Simulation summary

Crystal & Space group & Method & Result \\
\hline
monoclinic Rb$_2$YScSe$_2$S$_2$ & P2/m, no. 10 & PBEsol & direction-averaged hole mass m$_h$ (harmonic mean) 0.435 m0; arithmetic mean of the Voigt and Reuss shear moduli 27.49 GPa; aggregate Young's modulus Y (VRH) 68.35 GPa; highest phonon frequency at q = 0 for the cell used in the calculation 270.2 cm-1; alloy formation enthalpy from the P2/m parent compounds Rb$_2$YScSe$_4$ and Rb$_2$YScS$_4$ 4.791 meV atom⁻¹; Poisson's ratio (Voigt–Reuss–Hill average) 0.243 \\
orthorhombic CaSn$_2$Se$_3$ & Immm, no. 71 & PBEsol & average volume per atom 26.3 Å^3/atom \\
Zr2NbTaN4 & Pmm2 & PET-OMat-S (machine-learned potential) & lowest optical-branch frequency at the BZ center (negative for an imaginary mode) 121.3 cm-1 \\
tetragonal In$_3$TiRh$_4$ & P4/mmm, no. 123 & PET-OMAD-S (machine-learned potential) & average volume per atom 15.7 Å^3/atom \\